Simulation summary

Formula, Space group, Case, Method, Remark, Result
Pb3SeTe2, "I4/mmm, #139", "(110) slab, 12.7 Å thick film", LAK, doubtful: it includes the strain energy of another functional's geometry, surface energy γ 0.1 J/m2
zinc-blende GaSb, -, -, PBE+D3, -, cell volume per atom 30 Å³/atom
NbWMo, "Fmm2, #42", "(010) slab, 4.5 Å thick film", DFT (PBE), -, vacuum work function 4.7 eV
Pb2SnTiO6, "P4mm, #99", "Ta_Sn center, site fraction 1/4", DFT (PBEsol), -, cell length a 5.622 Å; lattice constant c 4.180 Å; mean dopant-site bond length (CN = 6) 2.005 Å; relative variation of the volume per atom 0.372 %
gamma-Ge3N4, "Fd-3m, #227", "vanadium-for-germanium substitution (4-fold site), site fraction 1/12", r2SCAN meta-GGA, doubtful: it includes the strain energy of another functional's geometry, substitution energy E_sub -1.0 eV
Ca4In2N, I41/amd, "neutral N vacancy, 28-atom cell", r2SCAN meta-GGA, -, electronic density of states near the Fermi level (within about 0.4 eV) 0.289 states/eV per atom
AlIn4GaTe3Se3, -, two-dimensional (2D) nanosheet, DFT-LDA, doubtful, electron affinity (EA) 4.3 eV
KRbSn2O3, R-3m, -, DFT (PBE), -, effective mass of electrons 0.33 mₑ
Zr2AlC MAX phase, -, "Cl_C center, site fraction 1/8", DFT (PBEsol), -, electronic density of states near the Fermi level (within about 0.4 eV) 0.414 states/eV per atom
SnGeSe4, "C2/m, #12", "two-dimensional (2D) nanosheet, layer count 2", DFT-LDA, -, cleaving energy 0.3 J/m2
SnTaVS6, "P312, #149", "two-dimensional (2D) nanosheet, 1L", PBE+D3(BJ), -, nearest-neighbor distance averaged over all atoms 2.439 Å; thickness excluding van der Waals radii 2.874 Å; cell length a 6.086 Å
Rb3Cr2Cl9, "P6_3/mmc, #194", "neutral Va_Rb center (12-fold site), 28-atom cell, chemical potentials of the pure elements", PET-OMat-S (machine-learned potential), -, formation enthalpy 4.2 eV